[HSE06 hybrid DFT] monoclinic ZrO2 [P21/c], Sn on Zr's site, charge -1, spin 1/2, about C1 symmetry, nucleus: Zr with 7 O at 2.07 to 2.27 Å, 3.52 Å from the atom with the most spin (remark: this charge is never the stable one): quadrupole coupling eQVzz/h of ⁹¹Zr = -20.9 MHz, field-gradient asymmetry η = 0.54, net spin on the atom (in its Voronoi cell) = 0.013 electrons, net s spin on the atom (in its PAW sphere) = 0.001 electrons, net d spin on the atom (in its PAW sphere) = 0.010 electrons